{"compound": "(100) Zn2BaSb2 surface", "space_group": "P4/nmm", "system": "t_film = 12.6 Å", "method": "BLYP", "remark": "doubtful", "density of states within about 0.2 eV of the Fermi level [states/eV per atom]": 0.382}
{"compound": "NiLaGe", "space_group": "P6_3/mmc", "method": "DFT (LDA)", "density of states within about 0.2 eV of the Fermi level [states/eV per atom]": 1.032}
{"compound": "NiIr2Ca2", "space_group": "Immm", "method": "WC", "density of states within about 0.2 eV of the Fermi level [states/eV per atom]": 0.559}
{"compound": "W3GaAl3Ge2", "space_group": "C2", "system": "(001) surface, 20.0 Å film", "method": "r2SCAN+SOC", "density of states within about 0.2 eV of the Fermi level [states/eV per atom]": 0.382}
{"compound": "(11-20) MoNbTi2C4 surface", "space_group": "R-3m", "system": "t_film = 6.1 Å", "method": "r2SCAN+SOC", "density of states within about 0.2 eV of the Fermi level [states/eV per atom]": 0.522}
{"compound": "Sn2Pd2Y", "space_group": "P4/nmm", "method": "DFT-r2SCAN", "density of states within about 0.2 eV of the Fermi level [states/eV per atom]": 0.492}
{"compound": "ScIrBi", "space_group": "F-43m", "system": "(110) surface, 11.3 Å film", "method": "vdW-DF-cx", "density of states within about 0.2 eV of the Fermi level [states/eV per atom]": 0.784}
{"compound": "AgCu9", "space_group": "P4/m", "system": "(101) surface, 12.2 Å film", "method": "r2SCAN+D3(BJ)", "remark": "doubtful", "density of states within about 0.2 eV of the Fermi level [states/eV per atom]": 0.284}
{"compound": "BiPd4Pt4", "space_group": "I4/mmm", "method": "MS-PBEl", "density of states within about 0.2 eV of the Fermi level [states/eV per atom]": 1.016}
{"compound": "(10-10) SnZnCa surface", "space_group": "P6_3mc", "system": "t_film = 8.0 Å", "method": "DFT-PBEsol", "density of states within about 0.2 eV of the Fermi level [states/eV per atom]": 0.642}
{"compound": "(110) AuMgSb surface", "space_group": "F-43m", "system": "t_film = 11.4 Å", "method": "DFT-HSE06", "density of states within about 0.2 eV of the Fermi level [states/eV per atom]": 0.155}
{"compound": "Y2Pt2Sn", "space_group": "P4/mbm", "system": "(100) surface, 11.4 Å film", "method": "DFT-PBEsol", "remark": "doubtful", "density of states within about 0.2 eV of the Fermi level [states/eV per atom]": 0.488}
{"compound": "(110) NiMn2Cr surface", "space_group": "P4/mmm", "system": "t_film = 6.1 Å", "method": "optB88-vdW", "remark": "doubtful", "density of states within about 0.2 eV of the Fermi level [states/eV per atom]": 0.642, "spin polarisation near the Fermi level [%]": -22.90, "largest spin moment on one atom [μB]": 3.004}
{"compound": "(110) alpha-BiLi surface", "system": "t_film = 16.5 Å", "method": "vdW-DF-C09", "density of states within about 0.2 eV of the Fermi level [states/eV per atom]": 0.313}
{"compound": "(110) AlAg4Au5 surface", "space_group": "P4/mmm", "system": "t_film = 8.3 Å", "method": "v2-sregTM", "remark": "doubtful", "density of states within about 0.2 eV of the Fermi level [states/eV per atom]": 0.259}
{"compound": "Cr8Ru5", "system": "(10-11) film, about 8 Å thick, with Ta for the outermost Cr", "method": "DFT (LDA)", "density of states within about 0.2 eV of the Fermi level [states/eV per atom]": 1.247}
{"compound": "La2CaTe3", "system": "film with its surfaces parallel to the (10-10) planes, slab thickness ca. 12 Å, Miller indices {211} in the underlying cubic lattice, Lu substitution at the outermost La positions", "method": "DFT-HSE06", "density of states within about 0.2 eV of the Fermi level [states/eV per atom]": 0.523}
{"compound": "(110) AlFe4Hf5 surface", "space_group": "P4/mmm", "system": "t_film = 8.8 Å", "method": "DFT-r2SCAN", "density of states within about 0.2 eV of the Fermi level [states/eV per atom]": 0.666, "spin polarisation near the Fermi level [%]": -31.19, "largest spin moment on one atom [μB]": 2.368}
{"compound": "Ga2Rh2Y", "system": "film with its surfaces parallel to the (100) planes, thickness ≈ 8 Å, indices referred to the ordered cell", "method": "WC", "density of states within about 0.2 eV of the Fermi level [states/eV per atom]": 0.493}
{"compound": "(110) Zn2NbMg surface", "space_group": "P4/mmm", "system": "t_film = 6.2 Å", "method": "mBEEF", "remark": "doubtful", "density of states within about 0.2 eV of the Fermi level [states/eV per atom]": 0.648}
{"compound": "(001) Sn2Pd8Pt surface", "space_group": "Immm", "system": "t_film = 17.8 Å", "method": "DFT-r2SCAN", "density of states within about 0.2 eV of the Fermi level [states/eV per atom]": 0.548}
{"compound": "Ca4Zn3Sn", "space_group": "R-3m", "system": "(10-10) surface, 7.5 Å film", "method": "DFT-PBEsol", "density of states within about 0.2 eV of the Fermi level [states/eV per atom]": 0.739}
{"compound": "AuTi4C2As", "space_group": "P-6m2", "method": "DFT-r2SCAN", "density of states within about 0.2 eV of the Fermi level [states/eV per atom]": 0.675}
{"compound": "InAuMg", "system": "film with its surfaces parallel to the (110) planes, t ≈ 9 Å, outermost Au atoms replaced with Hg", "method": "optB88-vdW", "density of states within about 0.2 eV of the Fermi level [states/eV per atom]": 0.463}